Calculated properties

formula & space group & measured & method & result \\
\hline
Sc2Ga5AlO12 & P21, #4 & - & r²SCAN & mass density 5.12 g/cm³; cohesive energy 5.65 eV/atom \\
Ti2GaO & P63/mmc, #194 & - & r²SCAN & mass density 5.92 g/cm³; decomposition energy (negative if stable) 106 meV/atom; cohesive energy 5.35 eV/atom; density of states at the Fermi level 0.61 per eV per atom \\
SrCaU2O8 & R-3m & - & r²SCAN & mass density 7.66 g/cm³; decomposition energy (negative if stable) 1 meV/atom; cohesive energy 6.59 eV/atom \\
thortveitite-type yttrium disilicate & - & density = 4.02 g/cm³ (β, theoretical (X-ray) density) & r²SCAN & mass density 4.01 g/cm³; decomposition energy (negative if stable) -23 meV/atom; cohesive energy 6.91 eV/atom \\
Ag2Al2Te3Se & C2, #5 & - & r2SCAN+rVV10 & mass density 5.30 g/cm³; decomposition energy (negative if stable) 15 meV/atom; cohesive energy 3.47 eV/atom \\
Ti4N5 & I4/m, #87 & - & r²SCAN & mass density 4.74 g/cm³; decomposition energy (negative if stable) 43 meV/atom; cohesive energy 6.46 eV/atom; density of states at the Fermi level 0.22 per eV per atom \\
K2BaGaTaN4 & Pnna, #52 & - & GGA-PBEsol & mass density 5.15 g/cm³; decomposition energy (negative if stable) 118 meV/atom \\
ZnPtTeO6 & P312, #149 & - & r²SCAN & mass density 7.91 g/cm³; decomposition energy (negative if stable) 10 meV/atom; cohesive energy 3.99 eV/atom \\